DFT results

The band of the Si-O stretch of OH bonded to Si (mixed with the bend of OH bonded to Si; motion of the slab's own bonds; the lower in wavenumber of 2 such; one mode per cell) at the reacting site before the step O-MoOCl3* + H2S → O-MoOCl2(SH)* + HCl (earlier: MoOCl4 binds at O-H and loses Cl as HCl) on α-cristobalite SiO2(101) with 4.9 single silanols per nm² (1.6 nm² cell) was studied in r2SCAN+rVV10 (remark: less sure, as it couples to atoms that were held), where its share of the named motion in the band equals 43 %.